First-principles data

Calculations on AuGaTe2 (space group I-42d) with HSE06 yield a calculated band gap of 0.27 eV. Calculations on Sc4S2TeSeH4 (space group C2/m) with HSE06 yield a calculated band gap of 1.72 eV. With TM, we obtain for dinickel germanide (Ni2Ge) (space group Pmmn) a calculated band gap of 0.00 eV. Calculations on vanadium phosphide (VP) (space group I4_1md) with MS2 yield a calculated band gap of 0.00 eV.